Simulation summary

PET-MAD-S 1.6 (machine-learned potential) run on orthorhombic ordered VZr₀.₅Ti₀.₅N₂ (space group Cmmm, orthorhombic) (remark: not the ground state) finished: average volume per atom = 9.8 Å^3/atom
DFT (PBEsol) run on tetragonal NbFe₂ (space group I4/mmm, tetragonal) finished: near-Fermi-level density of states (DOS, window half-width ≈ 0.2 eV) = 0.641 states/eV per atom, mean Fermi velocity ⟨vF⟩ = 4.229 10⁵ m/s, spin polarization near the Fermi level = -2.17 %, G_VRH = 72.19 GPa, VRH Young's modulus = 194.1 GPa, maximum spin magnetic moment on a single atom = 2.017 μB
DFT (PBEsol) run on rhombohedral BiFeO₃ (space group R3c, rhombohedral) finished: formation enthalpy = -1.27 eV/atom
MACE-MPA-0 (machine-learned potential) run on monoclinic Ag₂HgGeS₂Te₂ (space group C2, monoclinic) (remark: without LO-TO splitting) finished: top zone-centre optical mode = 300 cm⁻¹
r2SCAN meta-GGA run on tetragonal LiBaInSb₂ (space group I-4m2, tetragonal) finished: formation enthalpy = -0.84 eV/atom
HSE06 hybrid DFT run on orthorhombic Cd₂ZnSeTe₂ (space group C222, orthorhombic) finished: computed Eg = 0.88 eV
DFT (PBEsol) run on orthorhombic ordered Hf₀.₅Ti₀.₅SiO₄ (space group C222, orthorhombic), uniaxial [010] strain of -0.75% finished: average volume per atom = 10.6 Å^3/atom
HSE06 hybrid DFT run on tetragonal B₂NP (space group I-42d, tetragonal), uniaxial [100] strain of +1% finished: computed Eg^dir = 3.254 eV
PBEsol+DMFT run on orthorhombic FeAl (space group Imma, orthorhombic) finished: maximum PM-phase persistent d-shell moment = 1.189 μB, largest instantaneous d-shell moment m_inst = 2.006 μB, quasiparticle mass enhancement 1/Z = 3.194
r2SCAN+D3(BJ)-ATM run on monoclinic Sr₂LuWO₆ (space group C2/m, monoclinic) finished: computed Eg = 0.00 eV
HSE06 hybrid DFT run on rhombohedral KHF₂ (space group R-3m, rhombohedral) finished: formation enthalpy = -2.37 eV/atom; vs measured: KHF2 (tetragonal, I4/mcm): formation enthalpy = -920.1 kJ/mol (298 K)
HSE06 hybrid DFT run on LaPd4Zn (space group F-43m) finished: computed Eg = 0.00 eV